When Y5Te [P4/mmm] is calculated with r2SCAN, the ħω_p is 1.85 eV, the rms Fermi velocity ⟨v_F²⟩^(1/2) is 2.23 ×10⁵ m/s, the ρλ is 33.5 ×10⁻¹⁶ Ω m², the ħω_p,min is 1.64 eV, the largest principal plasma frequency is 1.95 eV and the product of resistivity and electron mean free path along the most favourable axis is 30.7 ×10⁻¹⁶ Ω m².
We ran r2SCAN on Ba2GaGePd6 [C2/m, no. 12] and found that its ħω_p is 2.98 eV, its rms Fermi velocity ⟨v_F²⟩^(1/2) is 4.37 ×10⁵ m/s, its ρλ is 27.2 ×10⁻¹⁶ Ω m², its ħω_p,min is 2.69 eV, its largest principal plasma frequency is 3.28 eV and its product of resistivity and electron mean free path along the most favourable axis is 22.8 ×10⁻¹⁶ Ω m².
We ran r2SCAN on Co6Ga5Ti [Cmmm, no. 65] and found that its ħω_p is 3.75 eV, its rms Fermi velocity ⟨v_F²⟩^(1/2) is 4.83 ×10⁵ m/s, its ρλ is 17.3 ×10⁻¹⁶ Ω m², its ħω_p,min is 2.07 eV, its largest principal plasma frequency is 4.55 eV and its product of resistivity and electron mean free path along the most favourable axis is 11.8 ×10⁻¹⁶ Ω m².
When Cu2Zn7Ga2 [C2/m] is calculated with r2SCAN, the ħω_p is 6.99 eV, the rms Fermi velocity ⟨v_F²⟩^(1/2) is 10.4 ×10⁵ m/s, the ρλ is 11.2 ×10⁻¹⁶ Ω m², the ħω_p,min is 6.11 eV, the largest principal plasma frequency is 7.70 eV and the product of resistivity and electron mean free path along the most favourable axis is 9.35 ×10⁻¹⁶ Ω m².
When AuHfZr [I4mm, no. 107] is calculated with r2SCAN, the ħω_p is 3.61 eV, the rms Fermi velocity ⟨v_F²⟩^(1/2) is 5.15 ×10⁵ m/s, the ρλ is 21.2 ×10⁻¹⁶ Ω m², the ħω_p,min is 3.16 eV, the largest principal plasma frequency is 3.81 eV and the product of resistivity and electron mean free path along the most favourable axis is 19.1 ×10⁻¹⁶ Ω m².
When CrCuPt2 [I4/mmm, no. 139] is calculated with r2SCAN, the ħω_p is 2.79 eV, the rms Fermi velocity ⟨v_F²⟩^(1/2) is 3.43 ×10⁵ m/s, the ρλ is 25.5 ×10⁻¹⁶ Ω m², the ħω_p,min is 1.94 eV, the largest principal plasma frequency is 3.13 eV and the product of resistivity and electron mean free path along the most favourable axis is 21.1 ×10⁻¹⁶ Ω m².
We ran r2SCAN on Ba4Mg3Zn2 [C2/m, no. 12] and found that its ħω_p is 2.16 eV, its rms Fermi velocity ⟨v_F²⟩^(1/2) is 3.31 ×10⁵ m/s, its ρλ is 39.2 ×10⁻¹⁶ Ω m², its ħω_p,min is 1.27 eV, its largest principal plasma frequency is 3.09 eV and its product of resistivity and electron mean free path along the most favourable axis is 21.6 ×10⁻¹⁶ Ω m².
We ran r2SCAN on BeGa4Ir5 [P4/mmm, no. 123] and found that its ħω_p is 4.99 eV, its rms Fermi velocity ⟨v_F²⟩^(1/2) is 9.74 ×10⁵ m/s, its ρλ is 20.4 ×10⁻¹⁶ Ω m², its ħω_p,min is 4.46 eV, its largest principal plasma frequency is 5.24 eV and its product of resistivity and electron mean free path along the most favourable axis is 18.2 ×10⁻¹⁶ Ω m².
When Si2Y3 [P4/mbm, no. 127] is calculated with r2SCAN, the ħω_p is 2.28 eV, the rms Fermi velocity ⟨v_F²⟩^(1/2) is 3.13 ×10⁵ m/s, the ρλ is 32.1 ×10⁻¹⁶ Ω m², the ħω_p,min is 2.06 eV, the largest principal plasma frequency is 2.38 eV and the product of resistivity and electron mean free path along the most favourable axis is 29.9 ×10⁻¹⁶ Ω m².
When Ti3FeAl3Ge2 [P-62m] is calculated with r2SCAN, the ħω_p is 1.99 eV, the rms Fermi velocity ⟨v_F²⟩^(1/2) is 2.27 ×10⁵ m/s, the ρλ is 33.7 ×10⁻¹⁶ Ω m², the ħω_p,min is 0.99 eV, the largest principal plasma frequency is 2.33 eV and the product of resistivity and electron mean free path along the most favourable axis is 25.6 ×10⁻¹⁶ Ω m².
We ran r2SCAN on Sc7NCl12 [R-3] and found that its ħω_p is 0.50 eV, its rms Fermi velocity ⟨v_F²⟩^(1/2) is 1.31 ×10⁵ m/s, its ρλ is 292 ×10⁻¹⁶ Ω m², its ħω_p,min is 0.37 eV, its largest principal plasma frequency is 0.69 eV and its product of resistivity and electron mean free path along the most favourable axis is 170 ×10⁻¹⁶ Ω m².
When Hf2MoIr [P4/mmm] is calculated with r2SCAN, the ħω_p is 4.61 eV, the rms Fermi velocity ⟨v_F²⟩^(1/2) is 4.40 ×10⁵ m/s, the ρλ is 11.2 ×10⁻¹⁶ Ω m², the ħω_p,min is 4.04 eV, the largest principal plasma frequency is 4.87 eV and the product of resistivity and electron mean free path along the most favourable axis is 9.67 ×10⁻¹⁶ Ω m².
When Ag2Ga2MgZn [P21/m, no. 11] is calculated with r2SCAN, the ħω_p is 4.55 eV, the rms Fermi velocity ⟨v_F²⟩^(1/2) is 7.75 ×10⁵ m/s, the ρλ is 19.7 ×10⁻¹⁶ Ω m², the ħω_p,min is 4.17 eV, the largest principal plasma frequency is 4.78 eV and the product of resistivity and electron mean free path along the most favourable axis is 17.6 ×10⁻¹⁶ Ω m².
We ran r2SCAN on CaGe2Sc [Amm2, no. 38] and found that its ħω_p is 3.33 eV, its rms Fermi velocity ⟨v_F²⟩^(1/2) is 3.99 ×10⁵ m/s, its ρλ is 18.9 ×10⁻¹⁶ Ω m², its ħω_p,min is 1.67 eV, its largest principal plasma frequency is 4.79 eV and its product of resistivity and electron mean free path along the most favourable axis is 9.29 ×10⁻¹⁶ Ω m².
We ran r2SCAN on BiNi6Y12 [Im-3, no. 204] and found that its ħω_p is 1.61 eV, its rms Fermi velocity ⟨v_F²⟩^(1/2) is 1.74 ×10⁵ m/s, its ρλ is 37.9 ×10⁻¹⁶ Ω m² and its spin polarization P of the electric current is 21 %.
When RhScZnZr [P4mm, no. 99] is calculated with r2SCAN, the ħω_p is 3.82 eV, the rms Fermi velocity ⟨v_F²⟩^(1/2) is 4.03 ×10⁵ m/s, the ρλ is 15.6 ×10⁻¹⁶ Ω m², the ħω_p,min is 3.14 eV, the largest principal plasma frequency is 4.11 eV and the product of resistivity and electron mean free path along the most favourable axis is 13.9 ×10⁻¹⁶ Ω m².
We ran r2SCAN on MnPd2Cu [P4/mmm] and found that its ħω_p is 5.85 eV, its rms Fermi velocity ⟨v_F²⟩^(1/2) is 8.24 ×10⁵ m/s, its ρλ is 12.7 ×10⁻¹⁶ Ω m², its ħω_p,min is 5.84 eV, its largest principal plasma frequency is 5.88 eV and its product of resistivity and electron mean free path along the most favourable axis is 12.5 ×10⁻¹⁶ Ω m².
We ran r2SCAN on CrNiRh [Imm2, no. 44] and found that its ħω_p is 3.39 eV, its rms Fermi velocity ⟨v_F²⟩^(1/2) is 2.50 ×10⁵ m/s, its ρλ is 11.9 ×10⁻¹⁶ Ω m², its ħω_p,min is 3.15 eV, its largest principal plasma frequency is 3.76 eV and its product of resistivity and electron mean free path along the most favourable axis is 10.0 ×10⁻¹⁶ Ω m².
We ran r2SCAN on GaIrSr4 [C2/c, no. 15] and found that its ħω_p is 1.88 eV, its rms Fermi velocity ⟨v_F²⟩^(1/2) is 3.70 ×10⁵ m/s, its ρλ is 56.2 ×10⁻¹⁶ Ω m², its ħω_p,min is 1.54 eV, its largest principal plasma frequency is 2.34 eV and its product of resistivity and electron mean free path along the most favourable axis is 40.5 ×10⁻¹⁶ Ω m².
We ran r2SCAN on Ag4LaMg2Sc [R-3m, no. 166] and found that its ħω_p is 4.17 eV, its rms Fermi velocity ⟨v_F²⟩^(1/2) is 4.20 ×10⁵ m/s, its ρλ is 13.4 ×10⁻¹⁶ Ω m², its ħω_p,min is 3.60 eV, its largest principal plasma frequency is 4.42 eV and its product of resistivity and electron mean free path along the most favourable axis is 12.2 ×10⁻¹⁶ Ω m².
We ran r2SCAN on Co5TaV2 [I4/mmm, no. 139] and found that its ħω_p is 2.97 eV, its rms Fermi velocity ⟨v_F²⟩^(1/2) is 2.34 ×10⁵ m/s, its ρλ is 15.1 ×10⁻¹⁶ Ω m², its ħω_p,min is 2.81 eV, its largest principal plasma frequency is 3.04 eV and its product of resistivity and electron mean free path along the most favourable axis is 14.0 ×10⁻¹⁶ Ω m².
We ran r2SCAN on B2CIr2La [I4/mmm, no. 139] and found that its ħω_p is 4.78 eV, its rms Fermi velocity ⟨v_F²⟩^(1/2) is 5.55 ×10⁵ m/s, its ρλ is 12.8 ×10⁻¹⁶ Ω m², its ħω_p,min is 3.65 eV, its largest principal plasma frequency is 5.26 eV and its product of resistivity and electron mean free path along the most favourable axis is 11.2 ×10⁻¹⁶ Ω m².
We ran r2SCAN on Ag2Au6Zn3 [C2/m, no. 12] and found that its ħω_p is 7.27 eV, its rms Fermi velocity ⟨v_F²⟩^(1/2) is 11.5 ×10⁵ m/s, its ρλ is 11.2 ×10⁻¹⁶ Ω m², its ħω_p,min is 6.68 eV, its largest principal plasma frequency is 7.95 eV and its product of resistivity and electron mean free path along the most favourable axis is 9.46 ×10⁻¹⁶ Ω m².
When CuInZr2 [P4/mmm, no. 123] is calculated with r2SCAN, the ħω_p is 3.66 eV, the rms Fermi velocity ⟨v_F²⟩^(1/2) is 4.16 ×10⁵ m/s, the ρλ is 16.7 ×10⁻¹⁶ Ω m², the ħω_p,min is 3.44 eV, the largest principal plasma frequency is 3.77 eV and the product of resistivity and electron mean free path along the most favourable axis is 13.9 ×10⁻¹⁶ Ω m².
We ran r2SCAN+rVV10 on SSnTe2Y4 [Imma, no. 74] and found that its ħω_p is 3.17 eV, its rms Fermi velocity ⟨v_F²⟩^(1/2) is 5.28 ×10⁵ m/s, its ρλ is 27.5 ×10⁻¹⁶ Ω m², its ħω_p,min is 2.89 eV, its largest principal plasma frequency is 3.35 eV and its product of resistivity and electron mean free path along the most favourable axis is 25.2 ×10⁻¹⁶ Ω m².
When Ag3GaLa6 [P21/m, no. 11] is calculated with r2SCAN, the ħω_p is 1.54 eV, the rms Fermi velocity ⟨v_F²⟩^(1/2) is 1.79 ×10⁵ m/s, the ρλ is 40.5 ×10⁻¹⁶ Ω m², the ħω_p,min is 1.38 eV, the largest principal plasma frequency is 1.73 eV and the product of resistivity and electron mean free path along the most favourable axis is 33.3 ×10⁻¹⁶ Ω m².
We ran r2SCAN on Pd9TaY2 [P4/mmm, no. 123] and found that its ħω_p is 3.24 eV, its rms Fermi velocity ⟨v_F²⟩^(1/2) is 7.04 ×10⁵ m/s, its ρλ is 34.4 ×10⁻¹⁶ Ω m², its ħω_p,min is 3.16 eV, its largest principal plasma frequency is 3.28 eV and its product of resistivity and electron mean free path along the most favourable axis is 31.6 ×10⁻¹⁶ Ω m².
We ran r2SCAN on Ca2Rh2Sn3 [C2/m] and found that its ħω_p is 3.82 eV, its rms Fermi velocity ⟨v_F²⟩^(1/2) is 5.35 ×10⁵ m/s, its ρλ is 20.0 ×10⁻¹⁶ Ω m², its ħω_p,min is 3.36 eV, its largest principal plasma frequency is 4.28 eV and its product of resistivity and electron mean free path along the most favourable axis is 16.6 ×10⁻¹⁶ Ω m².
When BaCo2N2 [I4/mcm, no. 140] is calculated with r2SCAN, the ħω_p is 1.96 eV, the rms Fermi velocity ⟨v_F²⟩^(1/2) is 3.37 ×10⁵ m/s, the ρλ is 49.1 ×10⁻¹⁶ Ω m², the ħω_p,min is 0.68 eV, the largest principal plasma frequency is 2.35 eV and the product of resistivity and electron mean free path along the most favourable axis is 36.1 ×10⁻¹⁶ Ω m².
We ran r2SCAN on SrYAu2Ga2 [P-3m1] and found that its ħω_p is 4.14 eV, its rms Fermi velocity ⟨v_F²⟩^(1/2) is 5.71 ×10⁵ m/s, its ρλ is 17.3 ×10⁻¹⁶ Ω m², its ħω_p,min is 3.33 eV, its largest principal plasma frequency is 4.49 eV and its product of resistivity and electron mean free path along the most favourable axis is 15.7 ×10⁻¹⁶ Ω m².
When CaPd6Pt6 [Immm, no. 71] is calculated with r2SCAN, the ħω_p is 4.02 eV, the rms Fermi velocity ⟨v_F²⟩^(1/2) is 3.15 ×10⁵ m/s, the ρλ is 10.8 ×10⁻¹⁶ Ω m², the ħω_p,min is 3.67 eV, the largest principal plasma frequency is 4.49 eV and the product of resistivity and electron mean free path along the most favourable axis is 9.42 ×10⁻¹⁶ Ω m².
We ran r2SCAN on Ir2MoNi8 [P-1, no. 2] and found that its ħω_p is 2.96 eV, its rms Fermi velocity ⟨v_F²⟩^(1/2) is 1.97 ×10⁵ m/s, its ρλ is 12.5 ×10⁻¹⁶ Ω m², its ħω_p,min is 2.64 eV, its largest principal plasma frequency is 3.16 eV and its product of resistivity and electron mean free path along the most favourable axis is 10.6 ×10⁻¹⁶ Ω m².